a-InGaZnO₄ with 6.9 OH/nm², reaction O-H* + O-Si(SiCl3)Cl2* → (O)2Si(SiCl3)Cl* + HCl (later ligand exchange; following O-H* + Si2Cl6 → O-Si(SiCl3)Cl2* + HCl; the grafted Si is bonded to one O of the surface; SiCl3 = trichlorosilyl), surface cell area 1.16 nm² | r2SCAN+rVV10 (remark: may be largely strain; one patch of a glass that a learned potential made) | zero-point vibrational contribution to the energy of reaction to the separated products -0.11 eV
amorphous In-Ga-Zn oxide (In:Ga:Zn = 3:1:2), In atom (with a share of the trapped electrons; neighbours O at 2.12, 2.16, 2.25, 2.25 and 2.26 Å; nearest metal In at 2.82 Å; 2.38 Å from the defect) at an O vacancy holding one H (charge -1; as H on metal; the missing O was bonded to 3 In and 1 Zn; nearest metals Zn at 1.7 Å, In at 2.1 Å, In at 2.4 Å, In at 2.5 Å and In at 3.5 Å) | r²SCAN (remark: such values missed their lab check, which had only other elements; a learned potential made the glass; it may ionize in a larger cell; metals trap two of the electrons, and in HSE06 such forms are almost never as stable as charge +1) | quadrupole coupling constant C_Q of ¹¹⁵In 173 MHz | quadrupolar asymmetry 0.74
ion-pair production in the gas phase (e + RuO(OH)₂ → Ru(OH)₂⁺ + O⁻ + e) | r2SCAN-D4//ωB97X-D3(BJ) (remark: not checked against measurements; a ground state's spin is unsure) | thermodynamic threshold (T = 0 K) 12.09 eV
a-SiO₂ with 4.1 OH/nm², etch step (*O)SiF3 + HF(g) → *OH + SiF4(g) (HF breaking the last Si-O back bond; once the site has reacted with 1 HF), Si site with initial d(Si–F) = 1.56, 1.57, 1.57 Å and d(Si–O) = 1.59 Å, 1.45 nm² supercell | r2SCAN+rVV10 (remark: this method missed its lab check on barriers; one patch of a glass that a learned potential made; one site of one small amorphous model; the saddle covers only part of the step; the surface is metastable, as it has a lower form) | intrinsic activation energy (relative to the adsorbed reactant) 1.42 eV | transition state energy with respect to the separated reactants 0.64 eV | reverse activation barrier relative to the adsorbed products 1.08 eV
freestanding MgO thin film with (110) surfaces and 12 cation layers derived from the Fm-3m rocksalt structure, clean surface | LDA on r2SCAN+rVV10 geometries (remark: not checked against measurements) | surface energy per unit area (mean of both faces) 2.5 J m-2 | energy relative to the bulk rock salt (Fm-3m) phase 328.6 meV per cation | abs(E_vac(top face) − E_vac(bottom face)) 0.00 eV
surface reaction SiI₃CH₃* → SiI₂CH₃* + I* on the Si-terminated PtSi(011) surface (axes b < a < c) | harmonic transition-state theory on optB88-vdW//rev-vdW-DF2 (remark: the same calculation in rev-vdW-DF2 missed its lab check on barriers) | log10 of the forward rate coefficient in s⁻¹ at 200 °C 10.8 | log10 of the forward rate coefficient in s⁻¹ at 300 °C 11.2 | log10 of the forward rate coefficient in s⁻¹ at 400 °C 11.5 | log10 of the backward rate constant in site⁻¹ s⁻¹ at 300 °C and unit coverages -2.3 | log₁₀ of the surface reaction probability per collision from the gas phase at 300 °C -0.1
Mg₂Ru₅B₄ (space group #55), structure optimized with r2SCAN, axes chosen so that b > a > c | r2SCAN+SOC + Boltzmann transport with a constant mean free path (remark: not checked against measurements) | [ρ(B) − ρ(0)]/ρ(0) (orbital, B ⊥ J, mean of three axes, Bλ = 100 T nm) 3.0 % | [ρ(B) − ρ(0)]/ρ(0) (orbital, B ⊥ J, mean of three axes, Bλ = 1000 T nm) 61 % | orbital contribution to the longitudinal magnetoresistance at Bλ = 100 T nm, averaged over x, y and z 0.82 % | orbital contribution to the longitudinal magnetoresistance at Bλ = 1000 T nm, averaged over x, y and z 14 %
Mo(CH₂CHCH₂)₄ adsorbed on the Mo(110) surface | rev-vdW-DF2 | minimum bond length from adsorbed-species carbon to surface molybdenum 2.18 Å | minimum bond length from adsorbed-species hydrogen to surface molybdenum 2.02 Å | longest Mo–C bond in the adsorbed species 2.27 Å | longest C-C bond length in the adsorbate 1.52 Å | longest C–H bond in the adsorbed species 1.18 Å
the gas-phase ion-pair formation e⁻ + Se(NEtMe)(OH) → Se(OH)⁻ + NEtMe⁺ (rearranged) + e⁻ | B2GP-PLYP-D3(BJ)//ωB97X-D3(BJ) (remark: not checked against measurements) | thermodynamic threshold (T = 0 K) 5.71 eV
In-Ga-Zn oxide (amorphous, 4:1:1 metal atomic ratio), O atom (bonded to 2 Ga and 1 Zn; 2.94 Å from the defect) at an O vacancy (charge +2; the missing O was bonded to 2 In and 2 Ga; nearest metals Ga at 2.2 Å, In at 2.3 Å, In at 2.5 Å, Ga at 2.8 Å and Zn at 3.3 Å) | LAK on r2SCAN geometries (remark: such values missed their lab check; a learned potential made the glass; includes a lasting rearrangement of the glass) | oxygen-17 quadrupolar coupling C_Q 3.44 MHz
HBr adsorbed on Al-terminated γ-TiAl(110) | detailed balance with unit sticking on r2SCAN+rVV10//rev-vdW-DF2 (remark: the same calculation in rev-vdW-DF2 missed its lab check on binding energies; the slab's lower magnetic state isn't used) | log10(k_des/s⁻¹) at 200 °C 11.6 | log10(k_des/s⁻¹) at 300 °C 12.0 | log10(k_des/s⁻¹) at 400 °C 12.3
amorphous-phase Al₂SiO₅, one N2 molecule, transition state at the bottleneck of one cell, in a ring of 4 Al, 2 Si and 6 O atoms, centered 1.57 Å from the nearest atom of the unperturbed glass, shortest contact N–O 2.40 Å | r2SCAN+rVV10 (remark: a learned potential made the glass; bonds of the glass change; a lower path may be missing) | highest harmonic vibrational wavenumber of the guest in the rigid glass 2410 cm-1 | harmonic vibrational frequency of the guest's 2nd highest mode with the glass atoms frozen 350 cm-1 | 3rd highest harmonic normal-mode frequency of the gas species with the glass network fixed 290 cm-1 | rigid-host harmonic frequency ω of guest mode 4 (in descending order of frequency) 280 cm-1 | rigid-host harmonic frequency ω of guest mode 5 (in descending order of frequency) 210 cm-1
gas-phase dissociative ionization e⁻ + InMe2(iPr) → InMe2 + iPr⁺ + 2 e⁻ | CCSD(T)//ωB97X-D3(BJ) (remark: not checked against measurements) | thermodynamic threshold (T = 0 K) 9.77 eV
gas-phase reaction Si(NEtMe)4 → Si(NEtMe)3 + NEtMe | a collision-limit estimate on ωB97M(2)//PBE0-D3(BJ) (remark: not checked against measurements) | upper limit of log10 k∞ (k∞ in s⁻¹) at 200 °C -25.2 | upper limit of log10 k∞ (k∞ in s⁻¹) at 300 °C -17.2 | upper limit of log10 k∞ (k∞ in s⁻¹) at 400 °C -11.6
amorphous In-Ga-Zn oxide (In:Ga:Zn = 1:4:1), In atom (bonded to 5 O; 2.95 Å from the defect) at interstitial H (charge -1; as a hydroxyl; nearest metals Ga at 2.4 Å, Ga at 2.4 Å, Ga at 2.5 Å, In at 2.7 Å and In at 2.9 Å) | r²SCAN (remark: such values missed their lab check, which had only other elements; a learned potential made the glass; metals trap two of the electrons, and in HSE06 such forms are almost never as stable as charge +1; includes a lasting rearrangement of the glass) | quadrupole coupling constant C_Q of ¹¹⁵In 162 MHz | quadrupolar asymmetry 0.21
wurtzite AlN (space group P63mc), interstitial B, in the growth that favours it most, with chemical potentials relative to the elements of 0 eV for B | r2SCAN with HSE06 band edges (remark: a lower state may be missing; an unsure finite-size correction; not checked against measurements) | energy of formation for net charge +3 with the electron chemical potential at the VBM -2.38 eV | energy of formation for net charge -3 with the electron chemical potential at the VBM 21.53 eV
silicon-rich hydrogenated amorphous silicon nitride (SiN:H) with 13% H (modelled as Si52N56H16), reaction Si-Si + H2O → Si-OH + H-Si of one molecule with one Si-Si bond, at one 2.5 Å bond picked as typical, with the attacked Si bonded to 3 N and 1 Si, and the leaving Si to 3 N and 1 Si at angles of 81°, 109° and 133° to the bond | PBE0-D3(BJ) on r2SCAN+rVV10 geometries (remark: the glass is a bond-switching model; the attacked bond doesn't fully break) | computed electronic gap of the cell at k = 0 in the transition state (TS) 4.20 eV | computed Eg(Γ) of the product cell 4.13 eV
reaction SnBr₄(g) → SnBr₃(g) + Br(g) | ωB97M-V//ωB97X-D3(BJ) (remark: not checked against measurements) | bond dissociation energy at 0 K 2.88 eV
the reaction CH3CH2CHC* → CH3CHCHC* + H* on W(110) | harmonic transition-state theory on rev-vdW-DF2 (remark: this method missed its lab check on barriers) | log10 of the forward rate coefficient in s⁻¹ at 200 °C 10.6 | log10 of the forward rate coefficient in s⁻¹ at 300 °C 11.0 | log10 of the forward rate coefficient in s⁻¹ at 400 °C 11.4 | log10 of the backward rate constant in site⁻¹ s⁻¹ at 300 °C and unit coverages 5.5
sphalerite ZnTe, copper interstitial, dopant-favourable growth limit, μ_Cu − μ_Cu(elemental) = 0 eV | r2SCAN+rVV10 with HSE06 band edges (remark: a lower state may be missing; the guest may have taken a host atom's site; not checked against measurements) | energy of formation for net charge -1 with the electron chemical potential at the VBM 4.04 eV
bond scission of adsorbed SiH₃SiH₂SiH₂ that gives SiH₃SiH₂* and SiH₂* on the Si-terminated (111) surface of CoSi₂ | r2SCAN+rVV10//rev-vdW-DF2 (remark: not checked against measurements; a pose with a barely broken bond is lower; a bond is so stretched that an adsorbate may be little more than its pieces) | ΔE_rxn (species adsorbed separately) -1.58 eV
the gas-phase ion-pair formation e⁻ + Htriaz → (CH3)2CHNN⁻ (as loosely held pieces) + NHiPr⁺ (rearranged) + e⁻, parent molecule: 1,3-diisopropyltriazene | PBE0-D3(BJ)//ωB97X-D3(BJ) (remark: not checked against measurements) | thermodynamic threshold (T = 0 K) 6.38 eV
amorphous Ga-Zn-O with Ga:Zn = 1:5, O atom (bonded to 1 Ga and 2 Zn; 3.87 Å from the defect) at interstitial H (charge -1; as a hydroxyl; nearest metals Zn at 2.2 Å, Ga at 2.3 Å, Zn at 2.5 Å, Zn at 2.6 Å and Zn at 2.7 Å) | r²SCAN (remark: not checked against measurements; a learned potential made the glass; metals trap two of the electrons, and in HSE06 such forms are almost never as stable as charge +1; includes a lasting rearrangement of the glass; without the cell's charged background, about 0.2 eV higher per unit of positive charge; with the core hole its sign may differ) | initial-state O 1s core-level binding energy shift relative to the O average in the defect-free film -0.82 eV | defect-induced initial-state shift in the O 1s binding energy of the same atom 0.04 eV
bare monoclinic HfO2(-111), ordered monolayer of the carboxylic acid C12H24O3 (R-COOH → RCOO* + H*, R = 11-hydroxyundecyl, H* on a surface anion), 2.29 molecules per nm², 1 per cell | BEEF-vdW on rev-vdW-DF2 geometries (remark: not checked against measurements) | ΔE_rxn per molecule (vs uncoated surface + gas, negative if favourable) -2.85 eV